Simulation summary

Task: estimate the DFT-HSE06 result for a sheet of CoSeBr (space group C2/m) (2 layers).
Answer: E_vac − E_VBM 6.43 eV

Q: What does HSE12 give for the SrMnTeO6 (11-20) surface (space group P312, trigonal) (7.6-Å-thick slab) (remark: doubtful: it includes the strain energy of another functional's geometry)?
A: The surface energy σ is 1.30 J/m2.

Task: estimate the DFT-r2SCAN result for the (10-10) surface of TaIrCo (space group P63/mmc) (14.6 Å film).
Answer: surface energy σ 2.71 J/m2

Q: What does DFT-HSE06 give for the Mg5AgSn4 (110) surface (space group P4/mmm, tetragonal) (9.4-Å-thick slab) (remark: doubtful: it includes the strain energy of another functional's geometry)?
A: The surface energy σ is 0.52 J/m2.

Task: estimate the r2SCAN+D3(BJ)-ATM result for substitutional silicon on the phosphorus site in KMoPO5Cl (space group P4/nmm, tetragonal) (substituted fraction x = 1/4) (remark: doubtful: the result may have an error that comes from the set-up or the analysis).
Answer: largest local magnetic moment (spin contribution) 0.386 Bohr magnetons

Q: What does mTASK give for substitutional molybdenum on the manganese site in MnIr3 (space group P-6m2, hexagonal) (substituted fraction x = 1/9)?
A: The N(E) within ~0.4 eV of EF is 0.860 states/eV per atom.

Task: estimate the DFT-r2SCAN result for substitutional chromium on the germanium site in Zr5Ge3 (space group P63/mcm, hexagonal) (8.33% Cr-doped).
Answer: unit cell dimension a 8.063 Å, lattice parameter c 5.644 Å, doped-site bond distance d_avg, averaged over the 11 nearest neighbours 2.896 Å and relative variation of the volume per atom -0.013 %

Task: estimate the r2SCAN+D4 result for a neutral cadmium antisite on the sulfur site in Yb2CdS4 (space group I41/amd, tetragonal) (28-atom supercell, referenced to the pure elements) (remark: doubtful: it includes the strain energy of another functional's geometry).
Answer: formation energy E_f 1.07 eV